First-principles data

crystal, symmetry, case, theory, conduction-band effective mass [m₀]
SnGe2Si3N8, Pm, at 15 GPa, GGA-PBEsol, 0.42
Ga₃PAs₂, "I4̄m2, tetragonal", using the Al₃PAs₂ cell parameters, DFT-LDA, 0.05